Simulation summary

1. UAs (uranium arsenide) (Fm-3m), neutral uranium self-interstitial, 32-atom cell, As-rich: MACE-MPA-0 (machine-learned potential) defect formation enthalpy ΔHf 3.57 eV
2. Y-Ni-Zn compound YNi2Zn3 (P6/mmm), neutral yttrium vacancy, 36-atom cell, from the pure elements: HSE06 (remark: doubtful: it includes the strain energy of another functional's geometry) defect formation enthalpy ΔHf 4.09 eV
3. Hf5Co2Sb (hafnium cobalt antimonide) (Fmmm), neutral antimony vacancy, 32-atom cell, from the pure elements: rev-vdW-DF2 (remark: doubtful: it includes the strain energy of another functional's geometry) defect formation enthalpy ΔHf 3.93 eV
4. SrS2 (C2/c), neutral S vacancy, 24-atom cell, Sr-rich: PET-OMat-S+D3(BJ) (machine-learned potential) defect formation enthalpy ΔHf -1.34 eV
5. YCuSi (yttrium copper silicide) (P63/mmc), neutral yttrium self-interstitial, 24-atom cell, from the pure elements: r²SCAN+D3(BJ)-ATM defect formation enthalpy ΔHf 3.43 eV
6. LaCu2GaGe (lanthanum copper gallium germanide) (I4mm), neutral copper vacancy, 25-atom cell, from the pure elements: HSE06 (remark: doubtful: it includes the strain energy of another functional's geometry) defect formation enthalpy ΔHf 1.15 eV
7. Zr5Sn3Si (zirconium tin silicide) (P63/mcm), neutral tin vacancy, 36-atom cell, from the pure elements: r²SCAN+SOC (remark: doubtful: it includes the strain energy of another functional's geometry) defect formation enthalpy ΔHf 3.89 eV
8. CuAl5 (P-6m2), neutral Cu-on-Al antisite (site 2 of 3), 24-atom cell, Cu-rich: PET-OMAD-S (machine-learned potential) defect formation enthalpy ΔHf -0.02 eV
9. CaCu2P2 (calcium copper phosphide) (I4/mmm), neutral calcium vacancy, 25-atom cell, from the pure elements: LDA (remark: doubtful: it includes the strain energy of another functional's geometry) defect formation enthalpy ΔHf 2.65 eV
10. ordered Sc3In0.5Ga0.5 (P4/mmm), neutral gallium vacancy, 32-atom cell, from the pure elements: rev-vdW-DF2 (remark: doubtful: it includes the strain energy of another functional's geometry) defect formation enthalpy ΔHf 3.67 eV
11. TiIrCo6 (P4/mmm), neutral Co vacancy (next to 8 Co and 4 Ir), 32-atom cell, from the pure elements: r²SCAN (remark: doubtful) defect formation enthalpy ΔHf 1.60 eV
12. Ca4RhAg3 (R-3m), neutral Ag vacancy (next to 3 Ag, 8 Ca and 3 Rh), 32-atom cell, from the pure elements: HSE06 (remark: doubtful: it includes the strain energy of another functional's geometry) defect formation enthalpy ΔHf 0.38 eV
13. Mg3S2Se5Zn4 (R3m), neutral magnesium vacancy (next to 3 S and 1 Se), 42-atom cell, from the pure elements: LDA (remark: doubtful: it includes the strain energy of another functional's geometry) defect formation enthalpy ΔHf 6.10 eV
14. Nb-Al-Sn compound Nb12Al3Sn (Pmmm), neutral niobium vacancy (site 5 of 5), 32-atom cell, from the pure elements: HSE06 (remark: doubtful: it includes the strain energy of another functional's geometry) defect formation enthalpy ΔHf 2.39 eV
15. Al3As4In3P2 (C222), neutral aluminum vacancy (next to 4 As), 24-atom cell, from the pure elements: PET-OMAD-S+D3(BJ) (machine-learned potential) defect formation enthalpy ΔHf 3.51 eV
16. Sc10Ga3Bi3 (P-62m), neutral Bi-on-Ga antisite, 32-atom cell, from the pure elements: PET-OMAD-S (machine-learned potential) defect formation enthalpy ΔHf -0.30 eV
17. AsCa3P2 (P-62m), neutral phosphorus vacancy, 36-atom cell, from the pure elements: PBEsol (remark: doubtful) defect formation enthalpy ΔHf 2.01 eV
18. As7GaIn7P (P1), neutral indium vacancy (site 3 of 7), 32-atom cell, from the pure elements: PBEsol defect formation enthalpy ΔHf 3.11 eV
19. Hf-Fe-Al compound HfFe4Al (F-43m), neutral hafnium vacancy, 24-atom cell, from the pure elements: r²SCAN (remark: doubtful) defect formation enthalpy ΔHf 3.97 eV
20. Ca-Rh-Ni compound Ca2Rh3Ni (R-3m), neutral carbon interstitial defect, 24-atom cell, from the pure elements: vdW-DF (remark: doubtful: it includes the strain energy of another functional's geometry) defect formation enthalpy ΔHf 1.51 eV
21. Ti-Au compound TiAu8 (I4/mmm), neutral gold vacancy (next to 11 Au and 1 Ti), 27-atom cell, Au-rich: r²SCAN+SOC (remark: doubtful: it includes the strain energy of another functional's geometry) defect formation enthalpy ΔHf 0.57 eV
22. Sc6SeSi2Te3 (P-1), neutral scandium on the silicon site, 36-atom cell, from the pure elements: r²SCAN+SOC (remark: doubtful: it includes the strain energy of another functional's geometry) defect formation enthalpy ΔHf 4.05 eV
23. Cd5S2Te4Zn (P1), neutral oxygen interstitial defect, 24-atom cell, from the pure elements: HSE06 defect formation enthalpy ΔHf -0.22 eV
24. Hf4S4Se6Ti (P3m1), neutral selenium self-interstitial, 45-atom cell, from the pure elements: r²SCAN+D3(BJ) defect formation enthalpy ΔHf 1.89 eV
25. Ru-Co-Al compound Ru2CoAl3 (P4/nmm), neutral ruthenium on the aluminum site (8-fold site), 24-atom cell, from the pure elements: r²SCAN+rVV10 defect formation enthalpy ΔHf 2.05 eV
26. Ba2Pd6SnSb (barium palladium tin antimonide) (C2/m), neutral palladium vacancy (site 1 of 2), 30-atom cell, from the pure elements: HSE06 (remark: doubtful: it includes the strain energy of another functional's geometry) defect formation enthalpy ΔHf 0.90 eV
27. ZrTi2GeO8 (Cm), neutral O vacancy (site 3 of 8), 36-atom cell, from the pure elements: LDA (remark: doubtful: it includes the strain energy of another functional's geometry) defect formation enthalpy ΔHf 5.43 eV
28. Hf2S3Se5Sn2 (P3m1), neutral hafnium self-interstitial, 36-atom cell, from the pure elements: rev-vdW-DF2 defect formation enthalpy ΔHf -2.40 eV
29. TlBi2Cl7 (P-1), neutral Cl vacancy (site 5 of 7), 40-atom cell, from the pure elements: LDA (remark: doubtful: it includes the strain energy of another functional's geometry) defect formation enthalpy ΔHf 3.45 eV
30. Y-Ru-Zn compound Y3Ru3Zn8 (C2/m), neutral yttrium vacancy (12-fold site), 28-atom cell, from the pure elements: PET-MAD-S 1.6 (machine-learned potential) defect formation enthalpy ΔHf 2.82 eV
31. Al6NP4As (Pm), neutral Al vacancy (site 2 of 6), 24-atom cell, from the pure elements: HSE06 (remark: doubtful: it includes the strain energy of another functional's geometry) defect formation enthalpy ΔHf 4.48 eV
32. Sr-Au-Ga compound Sr2Au3Ga6 (P31m), neutral strontium vacancy, 33-atom cell, from the pure elements: LDA (remark: doubtful: it includes the strain energy of another functional's geometry) defect formation enthalpy ΔHf 3.84 eV